DFT results

Within r2SCAN+rVV10, Ag2In2TeS3 (space group C2) is found to have a shear modulus of 13 GPa and a Young's modulus of 37 GPa.

Within r2SCAN meta-GGA, VWHg (space group P4/nmm) is found to have a largest atomic moment of 1.53 μB, a magnetisation of 0.35 T, a size of the spin polarisation at Fermi level of 43 % and a lead of parallel spins over the best other order of 27 meV per magnetic atom.

Within r2SCAN meta-GGA, Pt5Ga3(1 1 1) (space group Cmmm) is found to have a surface energy of 1.39 J/m2.

Within r2SCAN meta-GGA, the (101) surface of Ta2Nb3C4 (space group C2/m) is found to have a work function of 3.82 eV.

Cs2MgAu9 (space group Pmm2) was studied in DFT (PBEsol), where its computed band gap equals 0.00 eV.

Ba5Hg3O (space group I4/mcm) was studied in r2SCAN+rVV10, where its formation energy equals -1.00 eV/atom.

LuPdIn (space group P-62m) was studied in r2SCAN meta-GGA, where its volume equals 20.7 Å³/atom.

Bi3S4 (space group R-3m) was studied in r2SCAN+rVV10, where its volume equals 26.2 Å³/atom.

Within r2SCAN+rVV10, Ra2PdO3(0 0 1) (space group Immm) is found to have an ionization potential of 2.11 eV.

Within the study of doping limits (r2SCAN, against HSE06's band edges), Nd2ReO5 (space group I4/m) is found to have a n-type doping limit below the conduction-band bottom of -0.67 eV and a p-type doping limit above the valence-band top of 0.37 eV.

Within r2SCAN meta-GGA, KAl7Si2F30 (space group C2/c) is found to have a density of 3.22 g/cm³, an energy above competing phases of 20 meV/atom and a cohesive energy of 5.25 eV/atom.

Ni2GeO4 (space group Fd-3m) (start: r²SCAN) was studied in spin-polarised G₀W₀@r2SCAN (with r2SCAN+U's spin-orbit coupling added), where its band gap by G0W0 from r2SCAN with spin-orbit coupling equals 3.66 eV, its splitting of the conduction edge between the spins by G0W0 from r2SCAN with spin-orbit coupling equals 0.00 eV and its margin from the conduction edge up to the lowest empty d level by G0W0 from r2SCAN with spin-orbit coupling equals 0.87 eV.